First-principles data

a regular Si-O bond near the interface of SiO2 on Si(001), 0.7 Å into the amorphous SiO2 from interface 1, total charge 0, reaction: Si-O + NH3 → Si-NH2 + H-O by RPBE + transition-state theory with a kT/h prefactor (remark: one path at one site in one model; the bonds that change differ from those named; more than one step, with one saddle converged; not checked against measurements) -> order of magnitude, log10(k/s⁻¹), of the forward rate with zero-point vibrational energy correction at 125 °C -19.6, order of magnitude, log10(k/s⁻¹), of the forward rate with zero-point vibrational energy correction at 400 °C -6.1, log10(k<sub>rev</sub>/s⁻¹) with zero-point energy correction at 125 °C 2.2, log10(k<sub>rev</sub>/s⁻¹) with zero-point energy correction at 400 °C 6.8